Simulation summary

Mo₃Se₆Te₂V (Cm, no. 8), Al replacing Mo (next to 6 Se), 1/6 substitution | r2SCAN+D3(BJ) | cell parameter a: 6.823 Å | b: 26.17 Å | c lattice constant: 3.421 Å | mean distance between the dopant and its 6 nearest neighbours: 2.555 Å | change in average atomic volume: 2.127 %
C₂GeNb₄Sb (P6̄m2, no. 187) | r2SCAN | cell parameter a: 3.321 Å | c lattice constant: 12.69 Å